{"formula": "germanium", "sg": "Fd-3m", "case": "antimony replacing germanium at the Shockley partial of 30° character, Burgers vector 1/6⟨112⟩, line along ⟨110⟩, glide plane (111), core structure: glide set, with its core atoms paired along the line, one defect per 16.1 Å of line", "xc": "r²SCAN", "distance between antimony and its closest atom in the bulk, charge +1 [Å]": 2.63, "Löwdin charge of Sb in the bulk, charge state +1 [e]": 0.37}
{"formula": "silicon", "sg": "Fd-3m", "case": "Sb_Si at a Lomer edge dislocation, Burgers vector 1/2⟨110⟩, line along ⟨110⟩, glide plane (001), core structure: 5/7 ring, one defect per 15.4 Å of line", "xc": "r²SCAN", "remark": "the crystal between the cell's cores is strongly sheared", "distance between antimony and its closest atom in the bulk, charge +1 [Å]": 2.56, "Löwdin charge of Sb in the bulk, charge state +1 [e]": 0.34}